| crystal | symmetry | case | method | remark | result |
|---|---|---|---|---|---|
| beta-silicon nitride | P63/m | Mg-for-Si substitution (Mg(Si)), defects of charge -2 at 1 × 10²⁰ cm⁻³, no scattering by free electrons or holes | PBEsol (partly with r2SCAN force constants) + T-matrix and Boltzmann transport | the same calculation in r2SCAN missed its lab check on dopants that give free carriers; the defect's scattering is probably a little low; this method makes the pure crystal's conductivity far too high | lattice thermal conductivity at 300 K (perpendicular to c) 66.4 W/(m K); lattice thermal conductivity at 300 K (along c) 124 W/(m K) |
| BN | F-43m | F on N's site, neutral, 1e20 defects/cm³ | HSE06 (partly with r2SCAN force constants) + T-matrix and Boltzmann transport | the same calculation in r2SCAN missed its lab check; from a small supercell, whose images affect the defect strongly; rough, as a distortion around the defect is nearly unstable | lattice thermal conductivity at 300 K (free paths limited by boundaries to 20 nm) 56.8 W/(m K); lattice thermal conductivity at 300 K (free paths limited by boundaries to 100 nm) 136 W/(m K); lattice thermal conductivity at 300 K (free paths limited by boundaries to 1000 nm) 228 W/(m K) |
| 4H-silicon carbide | - | Na-for-Si substitution (Na(Si)), neutral defects on silicon k sites in 4H, 3 unpaired spins each, orientationally averaged | HSE06 (partly with r2SCAN force constants) + T-matrix and Boltzmann transport | the same calculation in r2SCAN missed its lab check; leaves out scattering by the defect's spin or reorientation; the change in the bonds probably reaches beyond the atoms calculated; rough, as it's largely extrapolated to long waves; from a small supercell, whose images affect the defect strongly | lattice thermal conductivity at 300 K (1e21 defects/cm³) 66.9 W/(m K) |
| cubic diamond (carbon) | - | interstitial Cu (Cu(i)), defects of charge +1 at 1 × 10²⁰ cm⁻³, no scattering by free electrons or holes | r2SCAN + T-matrix and Boltzmann transport | this method missed its lab check on dopants that give free carriers; may not be converged in the phonon mesh; rough, as a distortion around the defect is nearly unstable | lattice thermal conductivity at 300 K (with only the defect's force-constant change, as if it had no mass) 248 W/(m K) |
| alpha-Al2O3 | R-3c | Ir on Al's site, neutral, 1e20 defects/cm³ | r2SCAN + T-matrix and Boltzmann transport | this method missed its lab check | lattice thermal conductivity at 300 K (perpendicular to c) 25.4 W/(m K); lattice thermal conductivity at 300 K (along c) 26.1 W/(m K) |
| bixbyite In2O3 | Ia-3 | vacancy on In's site, S6-symmetric In site, charge -3, no free-carrier scattering | HSE06 (partly with r2SCAN force constants) + T-matrix and Boltzmann transport | the same calculation in r2SCAN missed its lab check on dopants that give free carriers; the defect's scattering is probably a little low; a lower structure may have been missed; this charge state may not be the stable one | lattice thermal conductivity at 300 K (1e17 defects/cm³) 12.7 W/(m K); lattice thermal conductivity at 300 K (1e18 defects/cm³) 12.7 W/(m K); lattice thermal conductivity at 300 K (1e19 defects/cm³) 12.1 W/(m K); lattice thermal conductivity at 300 K (1e20 defects/cm³) 9.11 W/(m K) |
| beta-gallium oxide | - | As-for-Ga substitution (As(Ga)), octahedrally coordinated Ga site, q = +2, without phonon-carrier scattering, orientation-averaged | r2SCAN + T-matrix and Boltzmann transport | this method missed its lab check on dopants that give free carriers; the defect's scattering is probably a little low | lattice thermal conductivity at 300 K (1e17 defects/cm³) 18.7 W/(m K); lattice thermal conductivity at 300 K (1e18 defects/cm³) 18.7 W/(m K); lattice thermal conductivity at 300 K (1e19 defects/cm³) 18.6 W/(m K); lattice thermal conductivity at 300 K (1e20 defects/cm³) 17.3 W/(m K); lattice thermal conductivity at 300 K (1e21 defects/cm³) 12.0 W/(m K) |
| silicon | - | substitutional Br (Br(Si)), defects of charge +1 at 1 × 10²⁰ cm⁻³, no scattering by free electrons or holes | PBEsol (partly with r2SCAN force constants) + T-matrix and Boltzmann transport | the same calculation in r2SCAN missed its lab check on dopants that give free carriers; rough, as its electronic state depends on the k-points | lattice thermal conductivity at 300 K (free paths limited by boundaries to 20 nm) 11.0 W/(m K); lattice thermal conductivity at 300 K (free paths limited by boundaries to 100 nm) 18.7 W/(m K); lattice thermal conductivity at 300 K (free paths limited by boundaries to 1000 nm) 26.7 W/(m K) |
| bromellite (beryllium oxide) | - | Cr-for-Be substitution (Cr(Be)), isotropic average, defect density 1e20 cm-3, -1 charge state, 5 unpaired spins, electron-phonon scattering not included | r2SCAN + T-matrix and Boltzmann transport | this method missed its lab check on dopants that give free carriers; the defect's scattering is probably a little low; leaves out scattering by the defect's spin or reorientation | lattice thermal conductivity at 300 K (free paths limited by boundaries to 20 nm) 41.1 W/(m K); lattice thermal conductivity at 300 K (free paths limited by boundaries to 100 nm) 82.4 W/(m K); lattice thermal conductivity at 300 K (free paths limited by boundaries to 1000 nm) 120 W/(m K) |
| wurtzite GaN | P63mc | Pt on Ga's site, neutral, 3 unpaired electrons, 1e20 defects/cm³, averaged over directions | HSE06 (partly with r2SCAN force constants) + T-matrix and Boltzmann transport | the same calculation in r2SCAN missed its lab check; leaves out scattering by the defect's spin or reorientation | lattice thermal conductivity at 300 K (free paths limited by boundaries to 20 nm) 17.1 W/(m K); lattice thermal conductivity at 300 K (free paths limited by boundaries to 100 nm) 36.4 W/(m K); lattice thermal conductivity at 300 K (free paths limited by boundaries to 1000 nm) 59.9 W/(m K) |
| monoclinic hafnium oxide | P21/c | orientationally averaged | PBEsol (partly with r2SCAN force constants) + Boltzmann transport (3- and 4-phonon and isotope scattering) | not checked against measurements; the host's anharmonic force constants fit less well than usual | lattice thermal conductivity at 300 K (free paths limited by boundaries to 20 nm) 5.37 W/(m K); lattice thermal conductivity at 300 K (free paths limited by boundaries to 100 nm) 8.50 W/(m K); lattice thermal conductivity at 300 K (free paths limited by boundaries to 1000 nm) 11.8 W/(m K) |
| aluminum antimonide | - | As-for-Al substitution (As(Al)), electrically neutral | PBEsol (partly with r2SCAN force constants) + T-matrix and Boltzmann transport | the same calculation in r2SCAN missed its lab check; from a small supercell, whose images affect the defect strongly | lattice thermal conductivity at 300 K (1e17 defects/cm³) 40.6 W/(m K); lattice thermal conductivity at 300 K (1e18 defects/cm³) 39.2 W/(m K); lattice thermal conductivity at 300 K (1e19 defects/cm³) 31.7 W/(m K); lattice thermal conductivity at 300 K (1e20 defects/cm³) 17.1 W/(m K); lattice thermal conductivity at 300 K (1e21 defects/cm³) 5.98 W/(m K) |
| gallium phosphide | - | Cl-for-P substitution (Cl(P)), defects of charge +2 at 1 × 10²⁰ cm⁻³, no scattering by free electrons or holes | HSE06 (partly with r2SCAN force constants) + T-matrix and Boltzmann transport | the same calculation in r2SCAN missed its lab check on dopants that give free carriers | lattice thermal conductivity at 300 K (with only the defect's mass change) 113 W/(m K) |
| zinc oxide | - | Ca-for-Zn substitution (Ca(Zn)), charge state 0, defect concentration 1×10²⁰ cm⁻³, orientational average | PBEsol (partly with r2SCAN force constants) + T-matrix and Boltzmann transport | the same calculation in r2SCAN missed its lab check | lattice thermal conductivity at 300 K (with only the defect's mass change) 44.5 W/(m K); lattice thermal conductivity at 300 K (with only the defect's force-constant change) 36.5 W/(m K) |
| germanium | - | substitutional W (W(Ge)), charge q = 0, 2S = 2, n_def = 1×10²⁰ cm⁻³ | HSE06 (partly with r2SCAN force constants) + T-matrix and Boltzmann transport | the same calculation in r2SCAN missed its lab check; leaves out scattering by the defect's spin or reorientation; from a small supercell, whose images affect the defect strongly | lattice thermal conductivity at 300 K (free paths limited by boundaries to 20 nm) 6.71 W/(m K); lattice thermal conductivity at 300 K (free paths limited by boundaries to 100 nm) 12.5 W/(m K); lattice thermal conductivity at 300 K (free paths limited by boundaries to 1000 nm) 20.6 W/(m K) |
| rutile SnO2 | P42/mnm | Nb on Sn's site, charge +1, no free-carrier scattering, 1e20 defects/cm³, averaged over directions | r2SCAN + T-matrix and Boltzmann transport | this method missed its lab check on dopants that give free carriers; the defect's scattering is probably a little low; the change in the bonds probably reaches beyond the atoms calculated | lattice thermal conductivity at 300 K (with only the defect's force-constant change) 40.3 W/(m K) |